First-principles data

Formula & Symmetry & System & Theory & Remark & Formation energy with Fermi level in mid gap [eV] & Most stable charge with Fermi level in mid gap [e] & Formation energy with Fermi level at valence band top (charge +1) [eV] \\
\hline
rhombohedral Sb$_{2}$Te$_{3}$ & #166 & copper in an interstitial position (Cu$_\text{i}$), Δμ$_{i}$ = 0 for all elements, relative to the elemental phases & HSE06 hybrid DFT & an unsure finite-size correction; a lower state may be missing; not checked against measurements & 0.45 & 1 & 0.23 \\